DFT results

HSE06 predicts that H<sub>7</sub>PSi<sub>7</sub> (P1, no. 1) has a calculated E<sub>g</sub> of 2.67 eV. linear response in r²SCAN predicts that YNb4TcOs4 (P4/mmm) has an electron-phonon coupling constant λ (r2SCAN) of 0.56.